Simulation summary

HSE run on interstitial oxygen near the HfSiO4/Si(001) heterointerface, 0.8 Å into the Si from interface 2, the lower (001) face of Si against HfSiO4, bonded to 2 Si at charge 0, bonded to 1 Hf + 1 Si at charge -2 (remark: one site in one model; one charge is only metastable; its depth differs with its charge; this method missed its lab check) finished: 0/-1 CTL with respect to the VBM of Si = 2.53 eV, E_C − E_t (0/-1, Si) = -1.41 eV, defect level (0/-1) above E_V of a-HfSiO4 = 5.86 eV, E_CBM(a-HfSiO4) − ε(0/-1) = 0.04 eV
HSE run on O vacancy near the nitrided SiO2/Si(001) interface, 4.0 Å into the amorphous SiO2 from interface 1, at a site bonded to 2 Si (remark: one site in one model; a metastable level; this method missed its lab check) finished: +2/+1 CTL with respect to the VBM of Si = 0.20 eV, E_C − E_t (+2/+1, Si) = 0.92 eV, defect level (+2/+1) above E_V of a-SiO2 = 4.00 eV, E_CBM(a-SiO2) − ε(+2/+1) = 3.47 eV
HSE run on N_Si + H near the HfO2/Si(001) interface, 8.2 Å into the Si from interface 2, the lower (001) face of Si against HfO2 (remark: one site in one model; one charge is only metastable; the passivant doesn't stay bonded at the defect; this method missed its lab check) finished: +1/0 CTL with respect to the VBM of Si = -0.26 eV